Formula & Space group & Theory & ε′(633 nm) & ε_2 at 633 nm \\
\hline
ordered Mg0.5Zn0.5Pd7 & P4/mmm, no. 123 & r²SCAN & -14 & 19 \\
LaZn2Ge & P4/mmm & r²SCAN & -15 & 22 \\
Ga4La2Rh5 & Fmmm, no. 69 & r²SCAN & -1.3 & 17 \\
AlCaSr & Cmcm, no. 63 & r²SCAN & -6.5 & 9.6 \\
GeRhSc & P-62m, no. 189 & r²SCAN & 5.1 & 12 \\
AlGa2Ti3 & C2/c, no. 15 & r²SCAN & 3.5 & 23 \\
La6AlSe5 & C2/m & r2SCAN+rVV10 & 1.3 & 5.6 \\
B4LuOs & Pbam, no. 55 & r²SCAN & 9.0 & 12 \\